DFT results

PBEsol run on orthorhombic Al1 In1 Se2 Sr1 Te2 in Pnc2, no. 30 finished: energy of formation = -0.93 eV per atom
PET-OMAD-S (machine-learned potential) run on KNaTeBr6 in P312 finished: energy of formation = -1.06 eV per atom
RS-DDH run on CsCaI3 in Cmcm finished: calculated band gap = 5.70 eV
PBEsol run on Mg2ZnN2 in I4/mmm, +2% uniaxial strain along [100], other dimensions held finished: energy relative to the unstrained cell = 3.402 meV/atom, uniaxial stress, positive in tension = 4.650 GPa